Computed values

| Compound | Symmetry | Functional | Remark | Energy of formation [eV/atom] |
|---|---|---|---|---|
| Ca2MgS3 | Cc | r2SCAN-L | - | -1.9 |
| AgIn3Sb2Te2 | P-4m2 | r2SCAN+SOC | - | -0.3 |
| Nb5Ga | P2/m | GGA-PBEsol | doubtful: it relaxed to a cell whose proportions differ from the given one's by over 8% | -0.1 |
| AgCu2Cl4 | I-4 | OFR2 | - | -0.6 |